At the RPBE//rev-vdW-DF2 level, SiH2OCH(CH2N(CH3)2)(CH3)* → SiHOCH(CH2N(CH3)2)(CH3)* + H* on the Ni/Si-terminated NiSi(111) surface (remark: the barrier may be too low, as DFT didn't follow the whole path) shows a forward activation barrier from the adsorbed reactant of 0.24 eV. According to r2SCAN+rVV10//rev-vdW-DF2, the surface reaction CH3OH_ads → CH3_ads + OH_ads over Ir(111) (remark: the same calculation in rev-vdW-DF2 missed its lab check) has a forward activation barrier from the adsorbed reactant of 2.31 eV and an apparent activation energy relative to the gas-phase reactant of 1.41 eV. According to r2SCAN+rVV10//rev-vdW-DF2, the surface reaction C5H5* → cyclo[CCHCHCHCH]* + H* over Mo(110) (remark: the same calculation in rev-vdW-DF2 missed its lab check) has a forward activation barrier from the adsorbed reactant of 0.75 eV. According to r2SCAN+rVV10//rev-vdW-DF2, the reaction CH3* → CH2* + H* on Al/Ni-terminated NiAl(110) precovered with 5.3 CH3 per nm² (cell cross-section 0.94 nm^2) (remark: the same calculation in rev-vdW-DF2 missed its lab check on clean surfaces' barriers) has a forward activation barrier from the adsorbed reactant of 0.85 eV, an Ea of the reverse step, with the products adsorbed apart as the reference of 0.57 eV and a difference in gas-referenced transition-state energy between the covered and clean surfaces (covered − clean) of -0.10 eV. At the optB88-vdW//rev-vdW-DF2 level, dissociation of adsorbed cyclo[C(CHCH2)CHCHCHCH] into cyclo[C(CHCH)CHCHCHCH]* and H* on Ru(10-11) (remark: the same calculation in rev-vdW-DF2 missed its lab check) shows a forward activation barrier from the adsorbed reactant of 0.47 eV. According to r2SCAN+rVV10//rev-vdW-DF2, the reaction SiI2OH* → SiI2* + OH* on Ru/Si-terminated CsCl-type RuSi(110) (remark: the same calculation in rev-vdW-DF2 missed its lab check; the top lies below the separated reactants or products) has a forward activation barrier from the adsorbed reactant of 1.42 eV. According to RPBE//rev-vdW-DF2, the reaction cyclo[CH(SiH3)CHCHCHCH]* → cyclo[CH(SiH2)CHCHCHCH]* + H* on Si-terminated C49-TiSi2(021) (axes a < c < b) has a forward activation barrier from the adsorbed reactant of 0.37 eV and an apparent activation energy relative to the gas-phase reactant of 0.25 eV. At the rev-vdW-DF2 level, H loss from cyclo[CH2CH2CHCHCH2CHCHCH]* to the surface, giving cyclo[CCH2CH2CHCHCHCH2CH]* + H*, on Al/Ir-terminated IrAl(110) (remark: this method missed its lab check) shows a forward activation barrier from the adsorbed reactant of 0.43 eV.